First-principles data

- lithium fluoride (LiF₂) [P1̄]: HSE06 hybrid DFT calculated band gap 4.39 eV
- rock-salt yttrium(III) nitride: r2SCAN meta-GGA calculated band gap 0.58 eV; vs expt.: band gap = 1.5 eV
- calcium niobium phosphide (CaNbP) [P4/nmm]: PBEsol+DMFT calculated band gap 0.00 eV
- hafnium zirconium tin oxide (HfZrSn₂O₈) [Immm]: EV93 calculated band gap 2.71 eV
- K₂TeO₄ (potassium tellurate(VI)) [I4/mmm]: HSE06 hybrid DFT (remark: doubtful: two programs disagree under PBEsol) calculated band gap 3.05 eV
- Ir-Ag-Cu compound IrAgCu₆ [P4/mmm]: HSE06 hybrid DFT calculated band gap 0.00 eV
- calcium tin oxide (Ca₆Sn₂O) [Fm3̄m]: HSE06 hybrid DFT calculated band gap 0.67 eV
- Ag₂MgSSe₃Sn [Cm]: M06-2X calculated band gap 3.69 eV
- Ti2W2Ru [I4/mmm]: mBEEF calculated band gap 0.00 eV
- AsHgInSe [Cm]: DFT-LDA calculated band gap 0.00 eV
- titanium hafnium boride (TiHfB₂) [Amm2]: r2SCAN+rVV10 calculated band gap 0.00 eV
- In₂PSb [R3m]: vdW-DF3-opt2 calculated band gap 0.00 eV
- Na4BaSr3As4 [P-43m]: HSE06 hybrid DFT calculated band gap 1.75 eV
- ScGaAl2N4 [P4mm], at 6 GPa: M08-HX calculated band gap 4.66 eV
- Pb2Ge3SeTe4 [Imm2]: GW (G0W0@r2SCAN) calculated band gap 0.73 eV
- Cd₂Se₃Te₂Zn₃ [R3m]: DFT (PBEsol) calculated band gap 0.00 eV
- In2Ga2PSb3 [R3m]: GAM calculated band gap 0.00 eV
- wurtzite zinc monoselenide, +1% biaxial strain parallel to (112̄0): GW (G0W0@HSE06) calculated band gap 2.84 eV; vs expt.: unstrained ZnSe (wurtzite, P63mc): band gap = 2.8 eV (0 K, direct)
- lithium lead bromide (Li₂PbBr₄) [C2/m]: rev-vdW-DF2 calculated band gap 2.76 eV
- BaNi2Ga2 [I4/mmm]: HSEsol calculated band gap 0.00 eV
- sodium bismuth zirconium oxide (NaBiZr₂O₆) [R3]: r2SCAN+D3(BJ)-ATM calculated band gap 3.66 eV
- BiCsKS₄Sc [P2/m]: r2SCAN+D3(BJ) calculated band gap 2.14 eV
- Pt-Au-Cu compound Pt₂AuCu [P4mm]: r2SCAN+rVV10 calculated band gap 0.00 eV
- BaCu4As2 [Cmmm]: HSE06 hybrid DFT calculated band gap 0.00 eV